Simulation summary

AlAsSiS (P3m1), -0.5% equibiaxial strain in (0001)
functional: r2SCAN+D3(BJ)
hole conductivity effective mass (directional harmonic mean): 0.505 m_0
median optical excitation energy: 5.203 eV
strain energy: 0.586 meV per atom
mean in-plane stress σ∥ (positive = tensile): -0.817 GPa